Calculated properties

| Formula | Symmetry | System | Theory | Remark | Result | measured |
|---|---|---|---|---|---|---|
| CH$_2$CHCH$_2$ + O → CH$_2$CCH$_2$ + OH reaction with all species adsorbed on Cu(111) | - | - | harmonic transition-state theory on optB88-vdW//rev-vdW-DF2 | the same calculation in rev-vdW-DF2 missed its lab check on barriers | log10(k$_f$/s⁻¹) at 200 °C, per site at unit coverages 1.7; log10(k$_f$/s⁻¹) at 300 °C, per site at unit coverages 3.7; log10(k$_f$/s⁻¹) at 400 °C, per site at unit coverages 5.0; log10 of the reverse rate constant in s⁻¹ at 300 °C, per site at unit coverages 7.1 | - |
| cubic Mo (molybdenum) | Im$\bar{3}$m | (320) surface plane, unreconstructed, vicinal to (110) | LDA on rescaled PBEsol geometries | not checked against measurements | E$_{surf}$ 3.48 J/m^2 | Mo (Im-3m): mean surface energy = 1.96 J/m² (solid at melting point) |
| polar Pca2₁ Hf$_{0.5}$Zr$_{0.5}$O$_2$ containing La on 6.25% of cation sites together with compensating O-site vacancies on 1.56% of O sites | - | (001) film at -2% biaxial strain, one quasi-random Hf15Zr15La2O63 cell, uniform polarization reversal with oxygen crossing the cation planes, through Pbcm | r2SCAN+rVV10 | - | cell volume per cation at the saddle point 33.02 Å3; theoretical bandgap energy (at the transition state) 3.96 eV | - |
| gaseous Co(MeCp)(CO)⁺ | - | cation of: carbonyl(methylcyclopentadienyl)cobalt | ωB97M-V//ωB97X-D3(BJ) | a ground state's spin is unsure | spin multiplicity of the lowest electronic state 4 | - |
| Hf-doped ZnO (P63mc, 2.08% of Zn sites substituted, 8.8×10²⁰ cm⁻³) | - | periodic array of neutral dopants, at the undoped r2SCAN lattice, no spin-orbit coupling | r²SCAN | the same calculation in HSE06 missed its lab check | theoretical band gap change of the undoped host at the same electron concentration in a jellium background -0.037 eV; blue shift of the absorption edge of the undoped host at the same electron concentration in jellium 1.621 eV; m*$_e$,opt of the undoped host at matched carrier density with jellium compensation 0.522 m_e; intraband plasma frequency of the pure host at equal electron doping with a homogeneous neutralizing background 2.16 eV | - |
| gaseous TaI4 | - | 10 Pa in 100 Pa of N2 | unimolecular rate theory on ωB97M(2)//PBE0-D3(BJ) | the same calculation in ωB97M-V missed its lab check on main-group rates | log10 of the upper limit to the total single-step unimolecular decomposition rate in s⁻¹ at 100 °C -25.9; log10 of the upper limit to the total single-step unimolecular decomposition rate in s⁻¹ at 200 °C -17.2; log10 of the upper limit to the total single-step unimolecular decomposition rate in s⁻¹ at 300 °C -11.8; log10 of the upper limit to the total single-step unimolecular decomposition rate in s⁻¹ at 400 °C -8.1; conservative (lower-bound) decomposition temperature, total one-step unimolecular rate of 0.01 s⁻¹ 695 °C | - |
| non-crystalline HfO$_2$ with 6.7 surface OH groups per square nanometer | - | reaction SiMe3(NHSiMe3) → SiMe3* + NHSiMe3* (SiMe3(NHSiMe3) = hexamethyldisilazane), 1.19 nm² cell, gas at 10 Pa | transition-state theory on optB88-vdW//r2SCAN+rVV10 | r2SCAN+rVV10 missed its lab check on sticking probabilities; a product has no bond to the surface, and might desorb; one patch of a glass that a learned potential made; the product can fall back, so it assumes a further step that takes 1 s; with estimated vibrations | log10 of the site-normalised net rate (s⁻¹) at 150 °C, parallel reactions not considered -5.9; log10 of the site-normalised net rate (s⁻¹) at 250 °C, parallel reactions not considered -7.5; log10 of the site-normalised net rate (s⁻¹) at 350 °C, parallel reactions not considered -9.0; log10 of the site-normalised net rate (s⁻¹) at 450 °C, parallel reactions not considered -10.0 | - |
| Hf(NEtMe)4 adsorbed on α-quartz SiO2(0001) with 9.7 geminal silanols per nm² | - | coverage 0.70 per nm², intact | ωB97M-V//r2SCAN+rVV10 | the same calculation in r2SCAN+rVV10 missed its lab check; at best metastable, as a reacted form is lower in r2SCAN+rVV10 | E$_{ads}$ (negative for stable adsorption) -0.91 eV | - |